compound & symmetry & method & T$_{c}$ (iso. Eliashberg, r2SCAN) [K] \\
\hline
Fr$_{2}$Rb$_{2}$Se & #166 & isotropic Eliashberg theory in r2SCAN & 0.0 \\
SmAgBi$_{2}$ & #129 & isotropic Eliashberg theory in r2SCAN & 0.1 \\